First-principles data

Task: estimate the PBEsol on HSE06 geometries result for Hf on La's site next to a vacancy of La in hexagonal La2O3 (space group P-3m1) (charge -3, spin 1/2, about C1 symmetry, nucleus: La with 7 O at 2.32 to 2.90 Å, 3.75 Å from the atom with the most spin) (remark: not fully relaxed; probably depends on the cell's size).
Answer: Voronoi atomic spin population ρ 0.097 electrons

Q: What does PBEsol on HSE06 geometries give for the F_O-Sr_Hf complex in o-hafnia (space group Pca2_1, #29) (charge 0, spin 1/2, on the O site with 3 Hf at a mean 2.10 Å, about C1 symmetry, nucleus: F with 2 Hf at 2.09 to 2.18 Å and 1 Sr at 2.44 Å, part of the defect, 3.4 Å from the atom with the most spin) (remark: this charge is never the stable one; the electron may be partly the host's own)?
A: The Voronoi atomic spin population ρ is 0.000 electrons.

Task: estimate the HSE06 result for the Pt_Si defect in 3C-silicon carbide (3C polytype, charge +1, spin 1/2, about C1 symmetry, nucleus: Pt with 4 C at 2.01 to 2.03 Å, part of the defect and with the most spin).
Answer: Voronoi atomic spin population ρ 0.285 electrons, site-projected net spin of s character (PAW sphere) -0.002 electrons, local p-channel spin population (PAW-sphere projection) 0.031 electrons and atomic d spin population ρd (PAW sphere) 0.172 electrons

Q: What does DD-PBE0 on HSE06 geometries give for the Fe_Ga-Be_i complex in alpha-gallium(III) nitride (charge +2, spin 5/2, about Cs symmetry, nucleus: Fe with 4 N at 1.95 to 2.10 Å, part of the defect and with the most spin)?
A: The Voronoi atomic spin population ρ is 4.076 electrons.

Q: What does r2SCAN on HSE06 geometries give for B on Si's site next to Se on Si's site in diamond cubic Si (space group Fd-3m) (charge 0, spin 1/2, about Cs symmetry, nucleus: Se with 1 B at 2.38 Å and 3 Si at 2.51 to 2.54 Å, part of the defect, 2.53 Å from the atom with the most spin) (remark: probably depends on the cell's size)?
A: The Voronoi atomic spin population ρ is 0.013 electrons.

Q: What does r2SCAN on HSE06 geometries give for the Ga_Zr-La_Zr complex in monoclinic zirconium dioxide (space group P2_1/c, #14) (charge -1, spin 1/2, about C1 symmetry, nucleus: O with 1 Ga at 1.93 Å, 1 O at 2.12 Å, 1 Zr at 2.13 Å and 1 La at 2.48 Å, 2.12 Å from the atom with the most spin) (remark: this charge is never the stable one)?
A: The Voronoi atomic spin population ρ is 0.455 electrons.

Task: estimate the HSE06 result for C on N's site next to Mg on Si's site in beta-Si3N4 (space group P63/m) (charge 0, spin 1/2, on the N site with 3 Si at a mean 1.73 Å, about C1 symmetry, nucleus: Si with 4 N at 1.71 to 1.89 Å, 2.68 Å from the atom with the most spin).
Answer: Voronoi atomic spin population ρ 0.010 electrons, site-projected net spin of s character (PAW sphere) 0.002 electrons, local p-channel spin population (PAW-sphere projection) 0.005 electrons and atomic d spin population ρd (PAW sphere) 0.001 electrons

Task: estimate the HSE06 result for the Cl_O-Y_Al complex in corundum (aluminum oxide) (charge 0, spin 1/2, about C1 symmetry, nucleus: Y with 8 O at 2.09 to 3.07 Å and 1 Cl at 2.44 Å, part of the defect and with the most spin) (remark: this charge is never the stable one).
Answer: Voronoi atomic spin population ρ 0.492 electrons, site-projected net spin of s character (PAW sphere) 0.010 electrons, local p-channel spin population (PAW-sphere projection) 0.024 electrons, atomic d spin population ρd (PAW sphere) 0.539 electrons and f-projected spin magnetization within the atom's PAW sphere 0.005 electrons